First-principles data

rutile TiO2 in P42/mnm, Os on Ti's site, charge 0, spin 1, about D2h symmetry, nucleus: O with 2 Ti at 1.90 to 1.97 Å and 1 Os at 2.01 Å, 2.01 Å from the atom with the most spin, mean of 4 alike; DD-PBE0 on HSE06 geometries; ¹⁷O isotropic hyperfine coupling constant: -1.31 MHz; electron–nuclear dipolar coupling constant T for ¹⁷O (A∥ = A_iso + 2T): -4.31 MHz; electric quadrupole interaction constant eQV_zz/h of O-17: -3.80 MHz; net spin within the atom's Voronoi cell: 0.057 electrons
saturated GaN(10-10) with one Ga–NH2 bond per topmost Ga and one N–H bond per topmost N, band of the rock of NH2 bonded to Ga (one mode per cell) at the reacting site after the step N-H* + SiMe3(NMe2) → N-SiMe3* + HNMe2, 1.0 nm² cell; DFT-PBEsol (remark: not checked against measurements; another conformer than in r2SCAN+rVV10; the product may have lower forms; rough, from few k-points); in-plane IR intensity per cell (x + y): 70 km/mol
a single Al adatom at a B step (with a triangular microfacet), with Ag in every second site of its edge, of Al(111); r2SCAN+rVV10 (remark: this method missed its lab check on metal adatoms; the added element's arrangement is assumed; one such structure, met by chance); ΔE_ads relative to the free atom, after incorporation into or rearrangement of the surface: -3.524 eV
wet-etch reaction in which aqueous HF2⁻ breaks the Si-Si bond of silicon modeled as a SiF3-SiH2SiH3 cluster, 3 further explicit waters, etchant at 1 mol/L, associative path; r2SCAN-D4/SMD//B3LYP-D4 (remark: this method missed its lab check); Gibbs free energy barrier at 25 °C (largest rise from the reactants or any preceding minimum): 46.1 kJ/mol; log10 of the Eyring rate constant per bond (s⁻¹) at 25 °C and 1 M etchant: 4.7
MoF5* → MoF4* + F* on Si-terminated tetragonal MoSi2(112) with 14.5 F/nm² preadsorbed, 1.24 nm² cell; rev-vdW-DF2 (remark: this method missed its lab check on clean surfaces' barriers; the layer has a lower arrangement that the search missed; the surface itself rearranges; counts from the reactant's rearranged layer; the top may be too high, as its layer is in a higher form than the reactant's; may include a further rebuilding of the surface); transition-state energy referenced to the vapour-phase reactant: 0.88 eV
zero-bias MIM junction of FE Hf0.5Zr0.5O2(111) (Pca2_1) with Ru(0001) on both sides, 6 cation planes thick, ordered alloy, hcp Ru strained to fit the film, abrupt single-domain model, polarization counted from cubic fluorite, with Pt in place of the metal of the electrode's first plane at its top interface, at the top electrode; TASK on r2SCAN+rVV10 geometries (remark: the same calculation in r2SCAN+rVV10 missed its lab check; includes any change in the interface's bonding); ΔφBn on switching P from pointing toward the electrode to pointing away from it: 0.28 eV
Al3Zr in I4/mmm, free-standing 5.38 nm thick (001) film, D023 structure, 37 atomic layers, both faces Al-terminated and cut 2.14 Å above the next Al/Zr layer, 300 K, current along [010], by projection on atomic spheres; DFT-r2SCAN; relative contribution of atomic layer 19 from the top (aluminum) to the ballistic conductance: 1.3 %
an adlayer of CH3C on Al/Cu-terminated η2-CuAl(001) (axes b < c < a), 1.23 nm² cell; RPBE//rev-vdW-DF2 (remark: not checked against measurements; the surface itself rearranges; at best metastable in rev-vdW-DF2); average formation energy per adsorbate at a coverage of 9.7 nm⁻², relative to gas-phase CH4 and H2: 3.74 eV
GaAs (F-43m) with Hg on 1.56% of the Ga sites (3.4×10²⁰ cm⁻³), periodic array of neutral dopants, at the undoped r2SCAN lattice, no spin-orbit coupling; DFT-r2SCAN (remark: not checked against measurements); rigid-band Fermi energy measured downward from the valence band edge of the dopant-free host at matched hole density: 0.143 eV; DOS(EF) of the pristine host under equivalent rigid-band hole doping: 3.7e+21 per eV per cm³
outward diffusion of N at the Si-terminated NbSi2(10-12) surface, the most weakly bound atom of an adsorbed layer of 9.8 N atoms/nm² (10 per cell), with the others left on the surface, from its most stable site 2.15 to 4.3 Å deep to that up to 2.15 Å deep; RPBE on rescaled rev-vdW-DF2 geometries (remark: not checked against measurements; the layer reconstructs the surface, and other reconstructions may be lower; a lower minimum on the inner side makes the barrier from there higher; not the effective barrier, as the route passes a lower minimum that would trap the atom); saddle-point energy relative to the initial site, ZPE not included: 0.60 eV
hydroxylated (101) face of α-cristobalite SiO2 with 4.9 OH nm⁻² present as single silanols, band of the Mo-Cl stretch of Cl bonded to Mo (mixed with the Mo-S stretch of SH bonded to Mo; one mode per cell) at the reacting site after the step O-MoOCl3* + H2S → O-MoOCl2(SH)* + HCl (earlier: MoOCl4 binds at O-H and loses Cl as HCl), 1.6 nm² cell; DFT-PBEsol (remark: not checked against measurements; the product may have lower forms; less sure, as it couples to atoms that were held); IR intensity per cell from the dynamic dipole normal to the surface: 0.4 km/mol
InN(10-10) surface without adsorbates, reaction Al(CH3)3(g) → Al(CH3)2* + CH3* (dissociative adsorption; Al(CH3)2 goes to the N atom and CH3 to the In atom) at two top atoms that face each other across a trough (bare In and bare N), 1.61 nm² cell; RPBE//r2SCAN+rVV10 (remark: not checked against measurements); adsorption energy of the reactant before it reacts (negative values mean binding): -1.07 eV; reaction energy with the separated reactants as the zero of energy, to the product: -1.19 eV
individual Mn atom on the (100) surface of Pt; transition-state theory on r2SCAN+rVV10 (remark: this method missed its lab check on barriers; the prefactor is assumed, and may be tenfold off); single-path rate of place exchange between adatom and surface atom at 25 °C: 0.53 s⁻¹; single-path rate of place exchange between adatom and surface atom at 100 °C: 200 s⁻¹; single-path rate of place exchange between adatom and surface atom at 250 °C: 180000 s⁻¹; single-path rate of place exchange between adatom and surface atom at 400 °C: 7.8e+06 s⁻¹
alpha-Al2O3 in R-3c, Pb on Al's site, charge 0, spin 1/2, about C3 symmetry, nucleus: Al with 6 O at 1.81 to 1.99 Å, 3.17 Å from the atom with the most spin, mean of 3 alike; r2SCAN on HSE06 geometries; e²qQ/h of ²⁷Al: -4.05 MHz; net spin within the atom's Voronoi cell: -0.001 electrons
amorphous Ga2O3, O atom (neighbours Ga at 1.92 Å (which has 4 O), Ga at 2.00 Å (4 O), Ga at 2.01 Å (5 O), Ga at 2.34 Å (5 O); 2.07 Å from the defect) at an O vacancy (charge +2; the missing O was bonded to 3 Ga; nearest metals Ga at 1.7 Å, Ga at 2.1 Å, Ga at 2.8 Å, Ga at 3.1 Å and Ga at 3.6 Å); DFT-r2SCAN (remark: not checked against measurements; a learned potential made the glass; includes a lasting rearrangement of the glass; without the cell's charged background, about 0.2 eV higher per unit of positive charge; with the core hole its sign may differ); O 1s binding energy shift in the initial-state approximation, relative to the O mean in the pristine film: 1.23 eV; initial-state O 1s core-level binding energy shift relative to the same atom in the defect-free structure: 1.34 eV
a-In–Ga–Zn–O with cation ratio In:Ga:Zn = 2:3:1, Zn atom (bonded to 4 O; 3.02 Å from the defect) at interstitial H (charge -1; as a hydroxyl; nearest metals Ga at 2.3 Å, In at 2.8 Å, In at 2.8 Å, In at 2.9 Å and Ga at 2.9 Å); LAK on r2SCAN geometries (remark: such values missed their lab check; a learned potential made the glass; metals trap two of the electrons, and in HSE06 such forms are almost never as stable as charge +1; includes a lasting rearrangement of the glass; the sign means little, as η is near 1); ⁶⁷Zn quadrupole coupling C_Q (eQV_zz/h): 7.0 MHz
reaction Cu(P(CH3)3)(acac)(g) + 3/2 [Al(N(CH3)2)3]2(g) → CuAl2(s) + Al(N(CH3)2)2(acac)(g) + P(CH3)3(g) + 7/2 HN(CH3)2(g) + 7/2 CH3NCH2(g), acac: acetylacetonate; ωB97M(2) with measured sublimation enthalpies and rev-vdW-DF2's formation energy of the solid (remark: the same calculation in ωB97M-V missed its lab check); heat of reaction at 298 K (ΔH): 6.79 eV
H-covered Ge(111), reaction GaCH3(g) + H* → GaH(CH3)* (insertion in a surface bond) at a surface Ge atom, 1.25 nm² cell; RPBE//r2SCAN+rVV10 (remark: not checked against measurements); activation barrier from the adsorbed state: 0.36 eV; transition-state energy relative to the separated reactants: 0.61 eV; backward reaction barrier: 1.47 eV; overall energy barrier (largest rise from any state to a later one): 0.61 eV
rhombohedral lanthanum aluminium oxide in R-3c, Sr dopant on a La site, net spin 1 μB at charge 0 and 0 μB at charge -1; HISS (remark: such values missed their lab check); classical (Franck-Condon) emission energy for radiative electron capture at charge 0: 4.27 eV; vertical absorption energy for exciting a valence band electron to the defect at charge 0: 1.89 eV
S at a regular Si–Si bond near the interface of SiO2 on Si0.5Ge0.5(001) held at the Si lattice constant by strain, 1.6 Å into the Si0.5Ge0.5 from interface 1; DFT-HSE06 (remark: one site in one model; not checked against measurements); passivation reaction energy (negative if exothermic) exchanging atoms with orthorhombic S8 (Fermi level at mid-gap of Si0.5Ge0.5): -0.69 eV; passivation reaction energy (negative if exothermic) from H2S, releasing H2 (Fermi level at mid-gap of Si0.5Ge0.5): -0.27 eV
aqueous complexation reaction [Cr(H2O)6]³⁺ + I⁻ = [CrI(H2O)5]²⁺ + H2O; LC-ωPBE-D3(BJ)/SMD//B3LYP-D4 with no outer waters (remark: the same calculation in ωB97M-V/SMD missed its lab check; the method's mean absolute error on like measurements is 10.4 log units); log10 of the complex formation constant at 25 °C: 4.7
tetragonal (P42/nmc) Hf0.5Zr0.5O2 with Gd on 12.5% of the cation sites and F on 6.25% of the anion sites, stress-free, one quasi-random Hf14Zr14Gd4O60F4 cell; DFT-HSE06 (remark: the same calculation in r2SCAN+rVV10 missed its lab check; the tetragonal cell is distorted, and is tetragonal only on average); εr^S (static, mean): 44.4; lowest eigenvalue of the clamped static dielectric tensor: 20.9; intermediate principal value of the clamped static dielectric tensor: 46.5; largest principal static relative permittivity ε^S: 65.9
Rh(111) surface, no adsorbates or surface termination groups, reaction SiCl4 → SiCl3* + Cl* (dissociative adsorption), 0.99 nm² cell; RPBE//r2SCAN+rVV10 (remark: r2SCAN+rVV10 missed its lab check on barriers; its electronic state is in doubt; r2SCAN+rVV10's magnetism here may be an artefact); activation barrier from the adsorbed state: 0.57 eV; transition-state energy relative to the separated reactants: 1.27 eV; backward reaction barrier: 1.82 eV; overall energy barrier (largest rise from any state to a later one): 1.27 eV
bare Cr2O3(01-12), reaction Cr(HCOO)* + HCOOH(g) → Cr(HCOO)2* + H* (on O) at a top Cr atom (originally bonded to 5 O), 1.32 nm² cell; r2SCAN+rVV10 (remark: not checked against measurements; a state may be metastable); reaction energy for uptake of the ligand: -1.83 eV